{"compound": "MgHgO₂", "space_group": "#166", "method": "HSE", "calculated band gap [eV]": 3.16}